Compound & System & Method & Remark & Electric quadrupole coupling constant C_Q of the O-17 nucleus [MHz] \\
\hline
a-InGaZnO4 (cooling rate 270 K/ps) & O atom (bonded to 2 Ga and 1 Zn at 1.81 to 1.94 Å), defect-free, quenched sample 6 & LAK on r2SCAN geometries & such values missed their lab check; a learned potential made the glass & 3.89 \\